DFT results

DFT-r2SCAN gives WPt2Au in P4/mmm, #123 a L* value of 81, an a* value of 5, a CIELAB b* of -1 and a colour coordinate C* (CIELAB) of 6.
r²SCAN+rVV10 predicts that Y7FeBr12 in P-1, #2 has a d_NN(Y–Fe) of 2.51 Å and a d_NN(Y–Br) of 2.81 Å.
DFT-r2SCAN predicts that EuHAsO4 in P2/c, #13 has a number of 4s electrons per arsenic atom in filled states of 0.6, an occupied As 4s band center relative to the Fermi level of -12.80 eV, a number of 4p electrons per arsenic atom in filled states of 1.2, an occupied As 4p band center relative to the Fermi level of -8.94 eV, a number of 2p electrons per oxygen atom in filled states of 4.7 and an occupied O 2p band center relative to the Fermi level of -6.68 eV.
DFT-r2SCAN gives TiCu2Au in Fm-3m a shear modulus μ of 52.1 GPa, a Young's modulus of 142 GPa, a Poisson's ratio (μ) of 0.36, a volumetric mass density of 11.1 g/cc, a B of 169 GPa and a universal anisotropy index A^U of 6.8.
DFT-r2SCAN predicts that Sc4RhGa3 in Pmm2 has a plasma frequency ω_p of 3.09 eV, a root-mean-square Fermi velocity of 3.39 ×10⁵ m/s, a product of resistivity and mean free path of 19.8 ×10⁻¹⁶ Ω m², a minimum unscreened plasma frequency of 1.51 eV, a maximum plasma frequency of 4.47 eV and an electrical resistivity times electron mean free path (ρ·λ) for transport along the best axis of 10.5 ×10⁻¹⁶ Ω m².
DFT-r2SCAN gives platinous oxide (PtO) in P4_2/mmc, #131 a R(450 nm) of 38 %, a R(550 nm) of 33 %, a R(633 nm) of 29 % and a R(650 nm) of 28 %.
r²SCAN+rVV10 gives 121Sb Mössbauer spectroscopy of USbSe in P4/nmm, #129 a Sb isomer shift relative to InSb of -0.69 mm/s, a quadrupolar coupling constant at the Sb nucleus of 16.61 mm/s, a V_zz(Sb) of -37.9 ×10²¹ V/m² and an electric field gradient asymmetry η at the antimony nucleus of 0.00.
DFT-r2SCAN predicts that Ti5Sn3Se in P6_3/mcm, #193 has a DOS at E_F with SOC of 0.55 per eV per atom.